Simulation summary

At the BEEF-vdW level, a Mg_Zn center (9-fold site) in Y₃Zn₄Al₇ (C2/m, No. 12) (1 out of 12) (remark: doubtful: it includes the strain energy of another functional's geometry) shows a substitution energy of 0.68 eV.
At the PBEsol level, the (110) surface of BaCaZn (P4/mmm) (5.5 Å film) shows a calculated Eg of 0.00 eV.
According to r2SCAN+rVV10, O substituting for Se in tetradymite-type Bi2Te2Se (R-3m) (1 in 7) (remark: doubtful: it includes the strain energy of another functional's geometry) has a substitution energy of -0.25 eV.
According to PET-OMat-S (machine-learned potential), an In_Ge center in BaPdGeSi₂ (I4mm, No. 107) (1 out of 5) has a substitution energy of 0.28 eV.
At the SevenNet-l3i5 (machine-learned potential) level, a Liᵢ⁰ center in BaLaAuTe₃ (P2₁/m, No. 11) (24-site supercell, all Δμ = 0 relative to the elemental phases) shows a formation energy E_f of -1.27 eV.
At the HSE12s level, RuNi₃Si₄ (R3, No. 146) shows a mean density of states in a window of roughly ±0.4 eV centred on EF of 0.220 states/eV per atom.
At the r2SCAN level, Ta₇NbC₄ (Pm, No. 6) shows a density of 14.10 g/cc, a mean nearest-neighbour (NN) spacing of 2.172 angstrom, a cell parameter a of 4.939 angstrom, a cell length b of 3.074 angstrom, a cell length c of 10.92 angstrom and a lattice parameter β (conventional cell) of 90.04 degrees.
At the r2SCAN+D3(BJ) level, La2TiZnBiAsO2 (I212121) (remark: doubtful: it includes the strain energy of another functional's geometry) shows a mixing energy relative to La₂TiZnAs₂O₂ and La₂TiZnBi₂O₂ in the P4̄m2 structure of 19.05 meV/atom.
At the r2SCAN level, a neutral La-on-K antisite (site 2 of 2) in RbK2LaI6 (R3) (30-atom cell, from the pure elements) shows a formation energy E_f of 1.66 eV.
According to HSE06, a (1 0 0)-oriented In₃Ga₂As₅ surface (C2, No. 5) (18.7 Å thin film) has a calculated direct band gap of 1.272 eV.
At the PET-OMat-S (machine-learned potential) level, CsZnAs (C2/m) shows a bulk modulus K of 16 GPa.
At the rev-vdW-DF2 level, a V_Sn⁰ center (site 2 of 2) in Ba₂Sn₃S₈ (C2/m, No. 12) (26-site supercell, all Δμ = 0 relative to the elemental phases) (remark: doubtful: it includes the strain energy of another functional's geometry) shows a formation energy E_f of 1.87 eV.
At the r2SCAN level, a neutral Al vacancy in NbAuAl (I4mm) (27-atom cell, from the pure elements) shows a formation energy E_f of 1.71 eV.
According to PBEsol, a Ca_Ir⁰ center in CaMg₄Ir (Pmma, No. 51) (24-atom host supercell) has a mean density of states in a window of roughly ±0.4 eV centred on EF of 0.579 states/eV per atom.
At the r2SCAN level, Fe₂Co₃Ni₂ (R3m, No. 160) shows an average volume per atom of 11.0 Å³ per atom.
According to r2SCAN+rVV10, B₂CS (I4̄2d, No. 122) has an average volume per atom of 8.8 Å³ per atom.
At the PBEsol level, Hg substituting for In in InGaAlP3 (P21) (1 in 8) shows a calculated widest DOS gap near the Fermi level EF of 1.304 eV and a calculated highest occupied to lowest unoccupied eigenvalue gap of 0.000 eV.
According to r2SCAN, Y₄NbN₅ (I4, No. 79) has an average volume per atom of 13.7 Å³ per atom.
According to r2SCAN, a neutral C vacancy in Hf3GaC (Cmcm) (30-atom cell) has a mean density of states in a window of roughly ±0.4 eV centred on EF of 0.539 states/eV per atom.
According to PBEsol, a (1 0 0)-oriented Pd₅Sn surface (C2/m, No. 12) (16.5 Å thin film) has a mean density of states in a window of roughly ±0.2 eV centred on EF of 0.809 states/eV per atom.
According to GW (G0W0 from r2SCAN), the (111) surface of Cs2GeBr6 (Fm-3m) (12.3 Å film) has a calculated direct band gap of 4.183 eV.
According to PBEsol, Hf substituting for Au in Au3Cu (Pm-3m) (8.33% Hf) has a mean density of states in a window of roughly ±0.4 eV centred on EF of 0.390 states/eV per atom.
At the r2SCAN+D3(BJ) level, a V_Au⁰ center in AuCu₄Sn (F4̄3m, No. 216) (24-site supercell, all Δμ = 0 relative to the elemental phases) (remark: doubtful) shows a formation energy E_f of 0.92 eV.
According to LDA (VWN), a (1 0 0)-oriented RuNiCuAl₂ surface (I4mm, No. 107) (8.9 Å thin film) (remark: doubtful: it includes the strain energy of another functional's geometry) has a surface energy of 2.63 J/m².